Simulation summary

formula & space group & functional & result \\
\hline
CrI2F2 & Cmmm & r2SCAN+U+rVV10 & free-carrier plasma frequency 4.24 eV; √⟨v_F²⟩ 8.90 ×10⁵ m/s; bulk resistivity × electron mean free path 30.8 ×10⁻¹⁶ Ω m²; ħω_p,min 0.12 eV; largest principal value of ω_p 7.08 eV; resistivity–mean free path product along the best axis 13.1 ×10⁻¹⁶ Ω m² \\
Cu2Au6Zn intermetallic & P4_2/mnm & DFT (r2SCAN) & free-carrier plasma frequency 7.11 eV; √⟨v_F²⟩ 10.4 ×10⁵ m/s; bulk resistivity × electron mean free path 10.6 ×10⁻¹⁶ Ω m²; ħω_p,min 6.80 eV; largest principal value of ω_p 7.68 eV; resistivity–mean free path product along the best axis 9.33 ×10⁻¹⁶ Ω m² \\
La6Rh2In & C2/m & DFT (r2SCAN) & free-carrier plasma frequency 2.78 eV; √⟨v_F²⟩ 3.44 ×10⁵ m/s; bulk resistivity × electron mean free path 23.2 ×10⁻¹⁶ Ω m²; ħω_p,min 2.70 eV; largest principal value of ω_p 2.89 eV; resistivity–mean free path product along the best axis 21.6 ×10⁻¹⁶ Ω m² \\
Y2N (yttrium nitride) & P-3m1 & r2SCAN+rVV10 & free-carrier plasma frequency 2.42 eV; √⟨v_F²⟩ 3.27 ×10⁵ m/s; bulk resistivity × electron mean free path 29.5 ×10⁻¹⁶ Ω m²; ħω_p,min 2.06 eV; largest principal value of ω_p 2.59 eV; resistivity–mean free path product along the best axis 27.5 ×10⁻¹⁶ Ω m² \\
ZrCoRhSi2 & I-4m2 & DFT (r2SCAN) & free-carrier plasma frequency 4.19 eV; √⟨v_F²⟩ 5.13 ×10⁵ m/s; bulk resistivity × electron mean free path 15.3 ×10⁻¹⁶ Ω m²; ħω_p,min 3.46 eV; largest principal value of ω_p 5.37 eV; resistivity–mean free path product along the best axis 9.78 ×10⁻¹⁶ Ω m² \\
Fe6GeB2 & Immm & DFT (r2SCAN) & free-carrier plasma frequency 3.65 eV; √⟨v_F²⟩ 3.04 ×10⁵ m/s; bulk resistivity × electron mean free path 14.5 ×10⁻¹⁶ Ω m²; ħω_p,min 3.35 eV; largest principal value of ω_p 4.01 eV; resistivity–mean free path product along the best axis 12.7 ×10⁻¹⁶ Ω m² \\
Pd25Ge9 (palladium germanide) & P-3 & DFT (r2SCAN) & free-carrier plasma frequency 3.00 eV; √⟨v_F²⟩ 3.71 ×10⁵ m/s; bulk resistivity × electron mean free path 21.3 ×10⁻¹⁶ Ω m²; ħω_p,min 2.49 eV; largest principal value of ω_p 3.23 eV; resistivity–mean free path product along the best axis 18.8 ×10⁻¹⁶ Ω m² \\
SrAu3 intermetallic & Pmmm & DFT (r2SCAN) & free-carrier plasma frequency 5.42 eV; √⟨v_F²⟩ 10.8 ×10⁵ m/s; bulk resistivity × electron mean free path 18.6 ×10⁻¹⁶ Ω m²; ħω_p,min 3.67 eV; largest principal value of ω_p 6.25 eV; resistivity–mean free path product along the best axis 13.7 ×10⁻¹⁶ Ω m² \\
AgSb (silver antimonide) & P-1 & DFT (r2SCAN) & free-carrier plasma frequency 5.62 eV; √⟨v_F²⟩ 9.25 ×10⁵ m/s; bulk resistivity × electron mean free path 15.6 ×10⁻¹⁶ Ω m²; ħω_p,min 2.70 eV; largest principal value of ω_p 6.91 eV; resistivity–mean free path product along the best axis 10.8 ×10⁻¹⁶ Ω m² \\
Y4Sb2AsTe & P2/m & r2SCAN+rVV10 & free-carrier plasma frequency 3.66 eV; √⟨v_F²⟩ 7.89 ×10⁵ m/s; bulk resistivity × electron mean free path 29.1 ×10⁻¹⁶ Ω m²; ħω_p,min 3.58 eV; largest principal value of ω_p 3.72 eV; resistivity–mean free path product along the best axis 28.5 ×10⁻¹⁶ Ω m² \\
Eu2AgGa7 & P-4m2 & DFT (r2SCAN) & free-carrier plasma frequency 3.54 eV; √⟨v_F²⟩ 5.30 ×10⁵ m/s; bulk resistivity × electron mean free path 22.0 ×10⁻¹⁶ Ω m²; ħω_p,min 2.46 eV; largest principal value of ω_p 3.97 eV; resistivity–mean free path product along the best axis 18.1 ×10⁻¹⁶ Ω m² \\
Hf2TiAlC & P4/mmm & DFT (r2SCAN) & free-carrier plasma frequency 3.10 eV; √⟨v_F²⟩ 3.17 ×10⁵ m/s; bulk resistivity × electron mean free path 18.2 ×10⁻¹⁶ Ω m²; ħω_p,min 3.05 eV; largest principal value of ω_p 3.12 eV; resistivity–mean free path product along the best axis 17.3 ×10⁻¹⁶ Ω m² \\
YAuSi (yttrium gold silicide) & P-6m2 & DFT (r2SCAN) & free-carrier plasma frequency 4.57 eV; √⟨v_F²⟩ 5.79 ×10⁵ m/s; bulk resistivity × electron mean free path 15.1 ×10⁻¹⁶ Ω m²; ħω_p,min 4.43 eV; largest principal value of ω_p 4.63 eV; resistivity–mean free path product along the best axis 14.0 ×10⁻¹⁶ Ω m² \\
PdCu2Zn4 intermetallic & I4/mmm & DFT (r2SCAN) & free-carrier plasma frequency 7.07 eV; √⟨v_F²⟩ 9.60 ×10⁵ m/s; bulk resistivity × electron mean free path 9.78 ×10⁻¹⁶ Ω m²; ħω_p,min 6.92 eV; largest principal value of ω_p 7.36 eV; resistivity–mean free path product along the best axis 9.20 ×10⁻¹⁶ Ω m² \\
Fe2Ni5Rh4 intermetallic & C2/m & DFT (r2SCAN) & free-carrier plasma frequency 4.00 eV; √⟨v_F²⟩ 3.03 ×10⁵ m/s; bulk resistivity × electron mean free path 12.3 ×10⁻¹⁶ Ω m²; ħω_p,min 3.74 eV; largest principal value of ω_p 4.15 eV; resistivity–mean free path product along the best axis 10.6 ×10⁻¹⁶ Ω m² \\
Mg2Pt2Sn intermetallic & Immm & DFT (r2SCAN) & free-carrier plasma frequency 6.25 eV; √⟨v_F²⟩ 8.77 ×10⁵ m/s; bulk resistivity × electron mean free path 11.8 ×10⁻¹⁶ Ω m²; ħω_p,min 4.68 eV; largest principal value of ω_p 8.21 eV; resistivity–mean free path product along the best axis 7.76 ×10⁻¹⁶ Ω m² \\
Sr6PdZn5 & Cmmm & DFT (r2SCAN) & free-carrier plasma frequency 3.97 eV; √⟨v_F²⟩ 4.83 ×10⁵ m/s; bulk resistivity × electron mean free path 16.8 ×10⁻¹⁶ Ω m²; ħω_p,min 3.65 eV; largest principal value of ω_p 4.25 eV; resistivity–mean free path product along the best axis 14.4 ×10⁻¹⁶ Ω m² \\
VW2Se4S2 & P3m1 & r2SCAN+rVV10 & free-carrier plasma frequency 0.69 eV; √⟨v_F²⟩ 1.94 ×10⁵ m/s; bulk resistivity × electron mean free path 208 ×10⁻¹⁶ Ω m²; ħω_p,min 0.22 eV; largest principal value of ω_p 0.84 eV; resistivity–mean free path product along the best axis 145 ×10⁻¹⁶ Ω m² \\
YIr2In5 intermetallic & Immm & DFT (r2SCAN) & free-carrier plasma frequency 4.13 eV; √⟨v_F²⟩ 6.28 ×10⁵ m/s; bulk resistivity × electron mean free path 19.2 ×10⁻¹⁶ Ω m²; ħω_p,min 3.76 eV; largest principal value of ω_p 4.71 eV; resistivity–mean free path product along the best axis 14.7 ×10⁻¹⁶ Ω m² \\
BaSn2 intermetallic & I4_1/amd & DFT (r2SCAN) & free-carrier plasma frequency 2.92 eV; √⟨v_F²⟩ 5.12 ×10⁵ m/s; bulk resistivity × electron mean free path 31.1 ×10⁻¹⁶ Ω m²; ħω_p,min 2.35 eV; largest principal value of ω_p 3.16 eV; resistivity–mean free path product along the best axis 27.1 ×10⁻¹⁶ Ω m² \\
Ti2NbIr intermetallic & Ama2 & DFT (r2SCAN) & free-carrier plasma frequency 3.03 eV; √⟨v_F²⟩ 2.73 ×10⁵ m/s; bulk resistivity × electron mean free path 16.1 ×10⁻¹⁶ Ω m²; ħω_p,min 2.97 eV; largest principal value of ω_p 3.06 eV; resistivity–mean free path product along the best axis 16.0 ×10⁻¹⁶ Ω m² \\
HfZr3Bi2P2 & P3m1 & DFT (r2SCAN) & free-carrier plasma frequency 2.32 eV; √⟨v_F²⟩ 4.24 ×10⁵ m/s; bulk resistivity × electron mean free path 43.8 ×10⁻¹⁶ Ω m²; ħω_p,min 2.07 eV; largest principal value of ω_p 2.43 eV; resistivity–mean free path product along the best axis 39.5 ×10⁻¹⁶ Ω m² \\
ordered LaPd2Ga0.5Al0.5 & P-3m1 & DFT (r2SCAN) & free-carrier plasma frequency 4.78 eV; √⟨v_F²⟩ 6.08 ×10⁵ m/s; bulk resistivity × electron mean free path 13.8 ×10⁻¹⁶ Ω m²; ħω_p,min 3.40 eV; largest principal value of ω_p 5.35 eV; resistivity–mean free path product along the best axis 11.6 ×10⁻¹⁶ Ω m² \\
CoPt4Cu5 intermetallic & P-1 & DFT (r2SCAN) & free-carrier plasma frequency 5.02 eV; √⟨v_F²⟩ 4.92 ×10⁵ m/s; bulk resistivity × electron mean free path 11.7 ×10⁻¹⁶ Ω m²; ħω_p,min 4.74 eV; largest principal value of ω_p 5.39 eV; resistivity–mean free path product along the best axis 10.2 ×10⁻¹⁶ Ω m² \\
Eu2CdTl intermetallic & Fm-3m & DFT (r2SCAN) & free-carrier plasma frequency 3.05 eV; √⟨v_F²⟩ 3.74 ×10⁵ m/s; bulk resistivity × electron mean free path 23.5 ×10⁻¹⁶ Ω m² \\
Sc5GeS5 & C2/m & DFT (r2SCAN) & free-carrier plasma frequency 2.89 eV; √⟨v_F²⟩ 5.46 ×10⁵ m/s; bulk resistivity × electron mean free path 32.8 ×10⁻¹⁶ Ω m²; ħω_p,min 2.68 eV; largest principal value of ω_p 3.20 eV; resistivity–mean free path product along the best axis 27.1 ×10⁻¹⁶ Ω m² \\
Ca2PtGe2 & C2/m & DFT (r2SCAN) & free-carrier plasma frequency 3.38 eV; √⟨v_F²⟩ 5.41 ×10⁵ m/s; bulk resistivity × electron mean free path 24.8 ×10⁻¹⁶ Ω m²; ħω_p,min 1.94 eV; largest principal value of ω_p 4.59 eV; resistivity–mean free path product along the best axis 14.0 ×10⁻¹⁶ Ω m² \\
MnFeCuGe2 (manganese iron copper germanide) & Pmma & DFT (r2SCAN) & free-carrier plasma frequency 4.30 eV; √⟨v_F²⟩ 4.68 ×10⁵ m/s; bulk resistivity × electron mean free path 14.9 ×10⁻¹⁶ Ω m²; ħω_p,min 3.49 eV; largest principal value of ω_p 5.25 eV; resistivity–mean free path product along the best axis 10.8 ×10⁻¹⁶ Ω m² \\
FeRhPt2 intermetallic & P4/mmm & DFT (r2SCAN) & free-carrier plasma frequency 5.76 eV; √⟨v_F²⟩ 5.33 ×10⁵ m/s; bulk resistivity × electron mean free path 8.66 ×10⁻¹⁶ Ω m²; ħω_p,min 5.60 eV; largest principal value of ω_p 5.84 eV; resistivity–mean free path product along the best axis 8.51 ×10⁻¹⁶ Ω m² \\
LuRu3B2 & P6/mmm & DFT (r2SCAN) & free-carrier plasma frequency 4.50 eV; √⟨v_F²⟩ 4.15 ×10⁵ m/s; bulk resistivity × electron mean free path 11.3 ×10⁻¹⁶ Ω m²; ħω_p,min 3.83 eV; largest principal value of ω_p 5.60 eV; resistivity–mean free path product along the best axis 8.49 ×10⁻¹⁶ Ω m² \\
Ti4TaFe intermetallic & C2/m & DFT (r2SCAN) & free-carrier plasma frequency 3.31 eV; √⟨v_F²⟩ 2.75 ×10⁵ m/s; bulk resistivity × electron mean free path 13.4 ×10⁻¹⁶ Ω m²; ħω_p,min 2.62 eV; largest principal value of ω_p 3.92 eV; resistivity–mean free path product along the best axis 9.58 ×10⁻¹⁶ Ω m² \\
Ca3MgAu6Ge4 & Imm2 & DFT (r2SCAN) & free-carrier plasma frequency 3.40 eV; √⟨v_F²⟩ 6.42 ×10⁵ m/s; bulk resistivity × electron mean free path 29.3 ×10⁻¹⁶ Ω m²; ħω_p,min 2.65 eV; largest principal value of ω_p 4.41 eV; resistivity–mean free path product along the best axis 17.8 ×10⁻¹⁶ Ω m² \\